When Ta2NbN3 (P-6) is calculated with PET-MAD-S 1.6 (machine-learned potential), the bulk elastic modulus is 271 GPa.

We ran EAM (force field) on CoPtNi6 (P4/mmm) and found that its bulk elastic modulus is 194 GPa.